{"compound": "ThCr2Si2-type SmCo₂P₂", "system": "-1.6% uniaxial strain along [001]", "method": "BEEF-vdW", "calculated E_gap [eV]": 0.0}
{"compound": "CsCl-type FeSi", "system": "+0.5% biaxial strain in the (111) plane", "method": "HSE06", "remark": "doubtful: the k-mesh, or the interpolation on it, may be too coarse", "DOS near EF (about ±0.2 eV) [states/eV per atom]": 0.047}
{"compound": "Sr₂Ni₆Sn", "space_group": "C2/m, monoclinic", "system": "-1% uniaxial strain along [100]", "method": "r2SCAN", "longest center-to-vertex distance in the Ni coordination polyhedron [Å]": 2.972, "mean ε_trans [%]": 0.307}
{"compound": "Pt₅Cd", "space_group": "Cmmm, orthorhombic", "method": "r2SCAN", "remark": "doubtful: two programs disagree under PBEsol", "imaginary refractive index (589 nm)": 4.691, "193 nm refractive index": 1.714}
{"compound": "LaYAl₂O₆", "space_group": "Pmma, orthorhombic", "system": "Pmma order with 67% unlike pairs", "method": "LDA", "remark": "doubtful: it includes the strain energy of another functional's geometry", "energy relative to the Imm2 ordering [meV per atom]": 4.693}
{"compound": "Mg4HgPbSe4Te2", "space_group": "Cm", "system": "+3% biaxial strain in the (010) plane", "method": "rSCAN", "directionally averaged hole effective mass (harmonic mean) [mₑ]": 0.827}
{"compound": "LaAuIn₅", "space_group": "P4/mmm, tetragonal", "method": "PBEsol", "remark": "without LO-TO splitting", "highest Γ-point phonon frequency [cm⁻¹]": 154}
{"compound": "TlSbF6", "space_group": "R-3", "method": "PBEsol", "wavenumber of the lowest-lying optical phonon at the Brillouin zone centre (negative if imaginary) [cm⁻¹]": 36.78, "average ε∞": 2.531, "direction-averaged n(0)": 1.591, "linear birefringence (e-ray index minus o-ray index)": 0.024}